Calculated properties

* Mg6In5Ga in C2/m: DFT (r2SCAN) colour CIELAB (L*) 89, colour CIELAB (a*) -4, colour CIELAB (b*) -7, colour CIELAB (C*) 8
* MgHf2TiN4 in Imma: DFT (r2SCAN) colour CIELAB (L*) 53, colour CIELAB (a*) 29, colour CIELAB (b*) 9, colour CIELAB (C*) 31
* Mg5GaSn in P4/mmm: DFT (r2SCAN) colour CIELAB (L*) 87, colour CIELAB (a*) 1, colour CIELAB (b*) -5, colour CIELAB (C*) 5
* Mo2RhPd in P4/mmm: DFT (r2SCAN) colour CIELAB (L*) 85, colour CIELAB (a*) -1, colour CIELAB (b*) 1, colour CIELAB (C*) 1
* Y2Ir7B3 in P6/mmm: DFT (r2SCAN) colour CIELAB (L*) 78, colour CIELAB (a*) 1, colour CIELAB (b*) 0.00, colour CIELAB (C*) 1
* Mg4NiIrIn2 in P-6m2: DFT (r2SCAN) colour CIELAB (L*) 79, colour CIELAB (a*) 2, colour CIELAB (b*) 3, colour CIELAB (C*) 4
* Mg3Sb in Pm-3m: DFT (r2SCAN) colour CIELAB (L*) 78, colour CIELAB (a*) 11, colour CIELAB (b*) -8, colour CIELAB (C*) 13
* TaRuBe in P-62m: DFT (r2SCAN) colour CIELAB (L*) 80, colour CIELAB (a*) -1, colour CIELAB (b*) 3, colour CIELAB (C*) 3
* IrPdSi2 in Pmc21: DFT (r2SCAN) colour CIELAB (L*) 71, colour CIELAB (a*) 4, colour CIELAB (b*) -5, colour CIELAB (C*) 6
* Ni12Pt2Si7 in P-6: DFT (r2SCAN) colour CIELAB (L*) 78, colour CIELAB (a*) -1, colour CIELAB (b*) 4, colour CIELAB (C*) 4
* SrRu2Ga2C in P4/mmm: DFT (r2SCAN) colour CIELAB (L*) 75, colour CIELAB (a*) 3, colour CIELAB (b*) 6, colour CIELAB (C*) 6
* Ta3MnGa2C2 in P3m1: DFT (r2SCAN) colour CIELAB (L*) 75, colour CIELAB (a*) 3, colour CIELAB (b*) 1, colour CIELAB (C*) 3